Calculated properties

Zn2LaSi2 (P4/mmm) | r2SCAN meta-GGA | near-Fermi-level density of states (DOS, window half-width ≈ 0.2 eV) 0.292 states/eV per atom
CuRh4Mo (I422) | BEEF-vdW | near-Fermi-level density of states (DOS, window half-width ≈ 0.2 eV) 1.223 states/eV per atom
Zn2Rh3Ba (P6/mmm) | r2SCAN meta-GGA (remark: doubtful: the average over energy may be far from the value at the Fermi level itself, and can even change the other way) | near-Fermi-level density of states (DOS, window half-width ≈ 0.2 eV) 0.965 states/eV per atom
NiVLu2O6 (R-3), fixed La2VNiO6 cell | DFT (PBEsol) (remark: doubtful) | near-Fermi-level density of states (DOS, window half-width ≈ 0.2 eV) 0.421 states/eV per atom | spin polarization P close to the Fermi level -99.98 % | largest local magnetic moment (spin contribution) 1.370 μ_B